Q: What does scalar-relativistic PBE0 give for a free pair of neutral nickel and niobium atoms (lowest state identified, spin-unrestricted SCF) (remark: unlike r2SCAN's)?
A: The net number of unpaired spins (0.6 Å apart) is 3.

Task: estimate the scalar-relativistic PBE0 result for a free pair of neutral manganese and niobium atoms (lowest state identified, spin-unrestricted SCF) (remark: unlike r2SCAN's).
Answer: net number of unpaired spins (0.4 Å apart) 0.00

Task: estimate the scalar-relativistic LDA result for a free pair of neutral arsenic and rhenium atoms (lowest state identified, spin-unrestricted SCF) (remark: unlike r2SCAN's).
Answer: net number of unpaired spins (1.4 Å apart) 2, net number of unpaired spins (1.5 Å apart) 2, net number of unpaired spins (1.6 Å apart) 2 and net number of unpaired spins (1.8 Å apart) 2

Task: estimate the scalar-relativistic LDA result for an isolated pair of neutral N and Pd atoms (lowest electronic state found, spin-unrestricted) (remark: unlike r2SCAN's).
Answer: net number of unpaired spins (1.1 Å apart) 1 and net number of unpaired spins (1.2 Å apart) 1

Task: estimate the scalar-relativistic r2SCAN result for a free pair of neutral silicon and tin atoms (lowest state identified, spin-unrestricted SCF).
Answer: net number of unpaired spins (0.7 Å apart) 0.00, net number of unpaired spins (0.8 Å apart) 0.00, net number of unpaired spins (0.9 Å apart) 0.00, net number of unpaired spins (1 Å apart) 0.00, net number of unpaired spins (1.1 Å apart) 0.00 and net number of unpaired spins (1.2 Å apart) 0.00

Q: What does scalar-relativistic CCSD(T) give for a free pair of neutral technetium and iridium atoms (lowest state identified, spin-unrestricted SCF) (remark: unlike r2SCAN's)?
A: The net number of unpaired spins (0.35 Å apart) is 2.

Task: estimate the scalar-relativistic MP2 result for an isolated pair of neutral Cl and Os atoms (lowest electronic state found, spin-unrestricted) (remark: unlike r2SCAN's).
Answer: net number of unpaired spins (1.5 Å apart) 1

Q: What does scalar-relativistic ωB97M-V give for a free pair of neutral argon and scandium atoms (lowest state identified, spin-unrestricted SCF) (remark: unlike r2SCAN's)?
A: The net number of unpaired spins (1 Å apart) is 3.

Q: What does scalar-relativistic Hartree-Fock give for a free pair of neutral neon and barium atoms (lowest state identified, spin-unrestricted SCF) (remark: unlike r2SCAN's)?
A: The net number of unpaired spins (0.4 Å apart) is 4.

Task: estimate the scalar-relativistic ωB97M-V result for an isolated pair of neutral Ar and Kr atoms (lowest electronic state found, spin-unrestricted) (remark: unlike r2SCAN's).
Answer: net number of unpaired spins (1.1 Å apart) 0.00

Q: What does scalar-relativistic PBE0 give for a free pair of neutral helium and magnesium atoms (lowest state identified, spin-unrestricted SCF) (remark: unlike r2SCAN's)?
A: The net number of unpaired spins (0.45 Å apart) is 0.00.

Q: What does scalar-relativistic r2SCAN give for a single uncharged selenium atom in free space (lowest-lying state identified in unrestricted calculations)?
A: The net number of unpaired spins is 2 and the highest occupied orbital energy is -5.98 eV.

Q: What does scalar-relativistic Hartree-Fock give for a free pair of neutral tin and iodine atoms (lowest state identified, spin-unrestricted SCF) (remark: unlike r2SCAN's)?
A: The net number of unpaired spins (0.8 Å apart) is 5.

Task: estimate the scalar-relativistic r2SCAN result for a free pair of neutral chlorine and chromium atoms (lowest state identified, spin-unrestricted SCF).
Answer: net number of unpaired spins (0.5 Å apart) 1, net number of unpaired spins (0.6 Å apart) 1, net number of unpaired spins (0.7 Å apart) 1, net number of unpaired spins (0.8 Å apart) 3, net number of unpaired spins (0.9 Å apart) 3 and net number of unpaired spins (1 Å apart) 3

Q: What does scalar-relativistic ωB97M-V give for an isolated pair of neutral Ru and Hg atoms (lowest electronic state found, spin-unrestricted) (remark: unlike r2SCAN's)?
A: The net number of unpaired spins (1.4 Å apart) is 0.00, the net number of unpaired spins (1.5 Å apart) is 0.00, the net number of unpaired spins (1.6 Å apart) is 0.00, the net number of unpaired spins (2.2 Å apart) is 2 and the net number of unpaired spins (2.4 Å apart) is 2.

Q: What does scalar-relativistic r2SCAN give for an isolated pair of neutral Cl and Ag atoms (lowest electronic state found, spin-unrestricted)?
A: The net number of unpaired spins (1.2 Å apart) is 0.00, the net number of unpaired spins (1.3 Å apart) is 0.00, the net number of unpaired spins (1.4 Å apart) is 0.00, the net number of unpaired spins (1.5 Å apart) is 0.00, the net number of unpaired spins (1.6 Å apart) is 0.00 and the net number of unpaired spins (1.8 Å apart) is 0.00.